Zn(NH3)2Cl2 (space group #46) was studied in DFT-HSE06, where its calculated band gap equals 5.90 eV.

Cu2P8Se3I2 (space group #57) was studied in DFT-HSE06, where its calculated band gap equals 2.19 eV.

Within DFT-HSE06, C-type holmium sesquioxide (remark: 4f levels left out) is found to have a calculated band gap of 5.53 eV. In experiments on it, the band gap is 5.3 eV.

Within DFT-HSE06, Sr4Cu3Mn2O4Se4 (space group #21) is found to have a calculated band gap of 0.00 eV.